Calculated properties

| compound | space group | system | functional | remark | ΔE_sub [eV] |
|---|---|---|---|---|---|
| Ru2Pt | R32 | Pd substituting for Ru (next to 6 Pt and 6 Ru), 1 in 16 | MACE-MPA-0 (machine-learned potential) | - | 0.53 |
| SiZr2 | I4/mcm | Zn substitutional on Si (Zn_Si), 1 of 8 replaced | PET-OMat-S (machine-learned potential) | - | 1.93 |
| CsO | Immm | S substitutional on O (S_O), 1 of 16 replaced | PW91 | doubtful: it includes the strain energy of another functional's geometry | 0.09 |
| hexagonal Si2W | P6222 | In substitutional on Si (In_Si), 1 of 18 replaced | DFT-PBE | - | 2.04 |
| Ge4SiSn3 | P-43m | Al substitutional on Si (Al_Si), 1 of 4 replaced | PET-OMat-S (machine-learned potential) | - | -0.30 |
| HfZrSe3Te | P3m1 | S substituting for Te, 1 in 4 | r²SCAN+D3(BJ) | - | -1.35 |
| In2AsSb | P-4m2 | Sn substituting for As, 1 in 8 | DFT (r2SCAN) | doubtful | 1.13 |
| Si4Ti3Zr | Pm | W substitutional on Zr (W_Zr), 1 of 4 replaced | PET-OMAD-S (machine-learned potential) | - | 1.74 |
| Mg2LaTaO6 | R-3 | Y substituting for La, 1 in 4 | MACE-MPA-0 (machine-learned potential) | - | -0.29 |
| In3Al2As5 | Cm | Te substituting for As (site 2 of 5), 1 in 15 | PET-OMat-S+D3(BJ) (machine-learned potential) | - | 0.14 |
| 1T-Se2Ti | P-3m1 | Ta substitutional on Ti (Ta_Ti), -3.6% (0001) epitaxial strain, dopant fraction 1/9 | MACE-MPA-0 (machine-learned potential) | doubtful: it includes the strain energy of another functional's geometry | 0.66 |
| Al5Mo | C2/c | Sn substitutional on Al (Sn_Al) (next to 10 Al and 2 Mo), 1 of 30 replaced | DFT-PBE | - | 1.45 |
| GaIn3O6 | R3 | W substitutional on In (W_In) (site 3 of 3), 1 of 12 replaced | DFT-PBEsol | - | 1.74 |
| Nb4S3Se5 | P3m1 | Br substitutional on Se (Br_Se) (site 5 of 5), 1 of 15 replaced | DFT (LDA) | doubtful: it includes the strain energy of another functional's geometry | -0.75 |
| sinoite (N2OSi2) | - | Al substitutional on Si (Al_Si), 1 of 12 replaced | DFT-PBEsol | doubtful: it includes the strain energy of another functional's geometry | 1.91 |
| 1T-HfS2 | P-3m1 | P substituting for S, 1 in 18 | rev-vdW-DF2 | - | 2.74 |
| C2Nb4PS | P-6m2 | B substitutional on C (B_C), +2.4% (0001) epitaxial strain, dopant fraction 1/8 | DFT-PBE | - | -0.31 |
| Sn2GeSiO8 | Pmmm | Bi substituting for Sn (site 2 of 2), 1 in 8 | PET-OMat-S+D3(BJ) (machine-learned potential) | - | 3.16 |
| AsGa2P | C2 | Ge substitutional on P (Ge_P) (site 3 of 3), 1 of 9 replaced | DFT (r2SCAN) | doubtful: it includes the strain energy of another functional's geometry | 1.61 |
| Al2Cu | P-3m1 | Sn substitutional on Al (Sn_Al), biaxially strained by +2% in the (0001) plane ({111} in cubic notation), substituted fraction 1/18 | DFT-PBEsol | doubtful | 0.52 |
| Na3As-type Na3P | - | Si substitutional on P (Si_P), 1 of 6 replaced | DFT (r2SCAN) | - | 2.64 |
| LiSbTe2 | P-421m | Se substitutional on Te (Se_Te), 1 of 16 replaced | PET-OMat-S (machine-learned potential) | - | -0.33 |
| CGe5Si6 | P3m1 | vanadium substitutional on Si (site 6 of 6), 1 of 18 replaced | DFT-PBE | doubtful: it includes the strain energy of another functional's geometry | 2.45 |
| CSi3 | Pm | As substituting for Si (site 9 of 9), 1 in 18 | MACE-MPA-0 (machine-learned potential) | - | 1.11 |
| C | Fd-3m | B substituting for C, 1 in 32 | WC | doubtful: it includes the strain energy of another functional's geometry | 1.14 |
| CdHg2Se3 | P3m1 | Ag substituting for Hg (site 1 of 2), 1 in 8 | DFT-PBEsol | - | 0.74 |
| rocksalt SeSn | - | Ga substitutional on Sn (Ga_Sn), 1 of 16 replaced | DFT-PBE | doubtful: it includes the strain energy of another functional's geometry | 0.27 |
| AlGaN2 | P3m1 | O substitutional on N (O_N) (next to 1 Al and 3 Ga), 1 of 18 replaced | DFT-PBEsol | - | -0.40 |
| AlAs4Ga5Sb2 | P1 | Ge substitutional on Ga (Ge_Ga) (site 3 of 5), 1 of 10 replaced | DFT (r2SCAN) | doubtful | 1.20 |
| Al6Re | Cmcm | Ga substitutional on Al (Ga_Al) (site 2 of 3), 1 of 24 replaced | PET-MAD-S 1.6 (machine-learned potential) | - | 0.15 |
| cubic O3SrTi | - | Ta substitutional on Ti (Ta_Ti), 1 of 8 replaced | AM05 | doubtful: it includes the strain energy of another functional's geometry | 0.65 |
| TaW | P2/m | Nb substitutional on Ta (Nb_Ta) (next to 2 Ta and 6 W), 1 of 16 replaced | DFT-PBEsol | - | 0.04 |